## A15 PtMo3, Li substitutional on Mo, 1/24 substitution
PBEsol results
substitution energy: 0.83 eV

## cubic CoV3 [Pm-3n, No. 223], Cu substitutional on Co, 1/8 substitution
LDA results
remark: doubtful: it includes the strain energy of another functional's geometry
substitution energy: 1.16 eV

## orthorhombic BiSbTe [Pnma, No. 62], Si substitutional on Sb, 1/8 substitution
HSE06 results
remark: doubtful: it includes the strain energy of another functional's geometry
substitution energy: 1.34 eV

## tetragonal CuRh5Sc2B2 [P4/mbm, No. 127], Li substitutional on Cu, 1/4 substitution
HSE06 results
remark: doubtful: it includes the strain energy of another functional's geometry
substitution energy: -0.33 eV

## triclinic W2NCl8 [P-1, No. 2], O substitutional on N, 1/4 substitution
HSE06 results
remark: doubtful: it includes the strain energy of another functional's geometry
substitution energy: -2.00 eV

## FeGe2 [I4/mcm], Cr substituting for Fe, 1 in 8
PBEsol results
substitution energy: 0.46 eV

## cubic magnesium orthogermanate (Mg2GeO4) [Fd-3m, No. 227], Pb substitutional on Ge, 1/8 substitution
PBEsol results
substitution energy: 3.17 eV

## rhombohedral Fe3MoHf2 [R-3m, No. 166], W substitutional on Mo, 1/4 substitution
PBEsol results
remark: not the ground state
substitution energy: -0.06 eV

## orthorhombic BiNbTi6 [Amm2, No. 38], Sb substitutional on Bi, 1/4 substitution
HSE06 results
remark: doubtful: it includes the strain energy of another functional's geometry
substitution energy: -0.97 eV

## FeCo7Ni4 [Cm], Cu substituting for Ni (next to 3 Co, 2 Fe and 7 Ni), 1 in 12
LDA results
remark: doubtful: it includes the strain energy of another functional's geometry
substitution energy: 0.35 eV

## rhombohedral Cd5MgS2Se4 [R3, No. 146], Ga substitutional on Cd (next to 1 S and 3 Se), 1/10 substitution
r2SCAN+D3(BJ)-ATM results
substitution energy: 1.28 eV

## cubic perovskite NbBaO3, Ge substitutional on Nb, 1/8 substitution
MS-PBEl results
remark: doubtful: it includes the strain energy of another functional's geometry
substitution energy: 4.15 eV

## cubic Ni7Ti [Fm-3m, No. 225], vanadium substitutional on Ti, 1/4 substitution
PBEsol results
substitution energy: 0.82 eV

## Cu3AsS4 [I-42m], Te substituting for As, 1 in 5
LDA results
remark: doubtful: it includes the strain energy of another functional's geometry
substitution energy: 1.25 eV

## WC-type niobium mononitride [P-6m2, No. 187], Mo substitutional on Nb, 1/18 substitution
LDA results
remark: doubtful: it includes the strain energy of another functional's geometry
substitution energy: 1.27 eV

## CrZnSF5 [P1], Hg substituting for Zn (4-fold site), 1 in 4
r2SCAN+rVV10 results
substitution energy: 2.41 eV

## hexagonal Ni6LaGe4 [P-6m2, No. 187], Zn substitutional on Ge (9-fold site), 1/12 substitution
HSE06 results
remark: doubtful: it includes the strain energy of another functional's geometry
substitution energy: 0.94 eV

## tetragonal Ni4MgP2 [P4_2/mnm, No. 136], Al substitutional on Mg, 1/4 substitution
r2SCAN+SOC results
substitution energy: 1.34 eV

## tetragonal platinum monosulfide (PtS) [P4_2/m, No. 84], I substitutional on S, 1/16 substitution
r2SCAN+rVV10+SOC results
substitution energy: 2.48 eV

## Cr3Si-type PtTi3, Lu substitutional on Pt, 1/8 substitution
SevenNet-0 (machine-learned potential) results
substitution energy: 4.11 eV

## tetragonal NiCu2AsS4 [I-42m, No. 121], Co substitutional on Ni, 1/4 substitution
MACE-MPA-0 (machine-learned potential) results
substitution energy: 0.14 eV

## hexagonal CaC6 [P6_3/mmc, No. 194], Zr substitutional on Ca, 1/8 substitution
PBEsol results
remark: doubtful
substitution energy: 1.12 eV

## 4H-SiC [P63mc], Sn substituting for C (site 2 of 2), 1 in 36
r2SCAN results
substitution energy: 8.65 eV

## triclinic Ga3BAs4 [P1, No. 1], Te substitutional on B, 1/4 substitution
r2SCAN+D4 results
remark: doubtful: it includes the strain energy of another functional's geometry
substitution energy: 1.16 eV

## orthorhombic barium disilicide [Pnma, No. 62], Au substitutional on Si (site 1 of 3), 1/32 substitution
SevenNet-l3i5 (machine-learned potential) results
substitution energy: -0.21 eV

## hexagonal MoTaSi [P-62m, No. 189], Re substitutional on Mo, 1/9 substitution
HSE06 results
remark: doubtful: it includes the strain energy of another functional's geometry
substitution energy: -0.44 eV

## hexagonal Zn15Ir [P-6m2, No. 187], Ag substitutional on Zn (site 1 of 5), 1/45 substitution
SOGGA11 results
remark: doubtful: it includes the strain energy of another functional's geometry
substitution energy: -0.19 eV

## ZrGa2-type Al2Ti, Pb substitutional on Al (site 3 of 3), 1/24 substitution
HSE06 results
remark: doubtful: it includes the strain energy of another functional's geometry
substitution energy: 1.60 eV

## trigonal Pt2SrB [P3_212, No. 153], Cl substitutional on B, 1/9 substitution
PBEsol results
substitution energy: 0.66 eV

## triclinic Ca4Sr4Ba5 [P-1, No. 2], Mg substitutional on Sr, 1/8 substitution
HSE06 results
substitution energy: 0.21 eV

## tetragonal Nb4Ta3Zr [P4/mmm, No. 123], Ti substitutional on Zr, 1/4 substitution
r2SCAN+SOC results
remark: doubtful: it includes the strain energy of another functional's geometry
substitution energy: -0.22 eV

## rhombohedral rubidium chloride (RbCl) [R3m, No. 160], Sr substitutional on Rb (site 1 of 2), 1/14 substitution
BEEF-vdW results
remark: doubtful: it includes the strain energy of another functional's geometry
substitution energy: 0.76 eV